First-principles data

[r²SCAN+rVV10] beta-GaSe [P63/mmc]: shear elastic modulus = 20 GPa, modulus of elasticity = 49 GPa